{"formula": "PtAuSn₂", "sg": "P3̄m1", "xc": "PBE", "energy of formation [eV/atom]": -0.36}
{"formula": "GaAl4N5", "sg": "R3m", "xc": "PBEsol", "energy of formation [eV/atom]": -1.27}
{"formula": "TaNbO5", "sg": "P2/m", "xc": "r2SCAN", "energy of formation [eV/atom]": -2.93}
{"formula": "Al₅PAs₂Sb₂", "sg": "Cm", "xc": "MACE-MPA-0 (machine-learned potential)", "energy of formation [eV/atom]": -0.35}
{"formula": "spinel cadmium gallate", "xc": "PBE", "energy of formation [eV/atom]": -1.61, "experiment": "formation enthalpy -324.1 kcal/mol (298 K)"}
{"formula": "TiSiC2", "sg": "P63mc", "xc": "SCAN", "remark": "doubtful: it includes the strain energy of another functional's geometry", "energy of formation [eV/atom]": -0.22}
{"formula": "WMoS4", "sg": "P-6m2", "xc": "SevenNet-l3i5 (machine-learned potential)", "remark": "doubtful: it includes the strain energy of another functional's geometry", "energy of formation [eV/atom]": -0.85}
{"formula": "TaNb₂N₃", "sg": "C2/m", "xc": "SevenNet-l3i5 (machine-learned potential)", "energy of formation [eV/atom]": -0.93}
{"formula": "PbHfCSe", "sg": "P3m1", "xc": "LDA", "energy of formation [eV/atom]": 0.06}
{"formula": "Hf₂Zr₃TaN₆", "sg": "P3m1", "xc": "LDA", "remark": "doubtful: it includes the strain energy of another functional's geometry", "energy of formation [eV/atom]": -2.02}
{"formula": "Nb₃CP₂", "sg": "P3̄m1", "xc": "PBEsol", "energy of formation [eV/atom]": -0.62}
{"formula": "delta-tungsten mononitride", "xc": "PBEsol", "energy of formation [eV/atom]": -0.32, "experiment": "formation enthalpy -24.5 kJ/mol (δ, WC-type, 298 K)"}
{"formula": "Te8Se", "sg": "C2", "xc": "LDA", "energy of formation [eV/atom]": -0.01}
{"formula": "TaNbC₂", "sg": "C2/m", "case": "ordered C2/m structure", "xc": "PET-MAD-S 1.6 (machine-learned potential)", "energy of formation [eV/atom]": -0.72}
{"formula": "AlNbC₂", "sg": "R3̄m", "xc": "PBE", "energy of formation [eV/atom]": -0.09}
{"formula": "NiPt₆Ge", "sg": "P4/mmm", "xc": "SevenNet-0 (machine-learned potential)", "energy of formation [eV/atom]": -0.17}
{"formula": "2H-SiGe", "xc": "PBE", "energy of formation [eV/atom]": 0.04}
{"formula": "AgCuAuSn", "sg": "F4̄3m", "xc": "PBE", "energy of formation [eV/atom]": 0.03}
{"formula": "TiNiSi₂", "sg": "P4/mmm", "xc": "r2SCAN", "remark": "doubtful: it includes the strain energy of another functional's geometry", "energy of formation [eV/atom]": -0.48}
{"formula": "YbPbS2", "sg": "R-3m", "xc": "SevenNet-0 (machine-learned potential)", "energy of formation [eV/atom]": -1.36}
{"formula": "titanium difluoride", "sg": "Fm3̄m", "xc": "LDA", "remark": "doubtful: it includes the strain energy of another functional's geometry", "energy of formation [eV/atom]": -2.91}
{"formula": "ScInO₃", "sg": "R3c", "xc": "PBEsol", "energy of formation [eV/atom]": -2.62}
{"formula": "zirconium diselenide", "sg": "Pa3̄", "xc": "PBE+D3(BJ)", "energy of formation [eV/atom]": -1.07}
{"formula": "In₃Ga₂AlAs₆", "sg": "C222", "xc": "PBEsol", "energy of formation [eV/atom]": -0.26}
{"formula": "Ru₄GeSi₃", "sg": "R3", "xc": "LDA", "remark": "doubtful: it includes the strain energy of another functional's geometry", "energy of formation [eV/atom]": -0.56}
{"formula": "RbAgF₃", "sg": "I4/mcm", "xc": "r2SCAN", "remark": "doubtful: it includes the strain energy of another functional's geometry", "energy of formation [eV/atom]": -2.09}
{"formula": "Ni4Ag5Sn3", "sg": "P3m1", "xc": "MACE-MPA-0 (machine-learned potential)", "energy of formation [eV/atom]": 0.04}
{"formula": "HgZn2S3", "sg": "P3m1", "xc": "LDA", "remark": "doubtful: it includes the strain energy of another functional's geometry", "energy of formation [eV/atom]": -0.60}
{"formula": "Ta2MoGa", "sg": "Fm-3m", "xc": "PBEsol", "energy of formation [eV/atom]": 0.00}
{"formula": "CrTaAs2Cl2", "sg": "P-6m2", "xc": "rev-vdW-DF2", "energy of formation [eV/atom]": -0.43}
{"formula": "NbVGa₆", "sg": "C2/m", "xc": "PBE", "energy of formation [eV/atom]": -0.22}
{"formula": "Na₂Mg₂CS", "sg": "Pmm2", "xc": "PET-OMAD-S (machine-learned potential)", "energy of formation [eV/atom]": -0.07}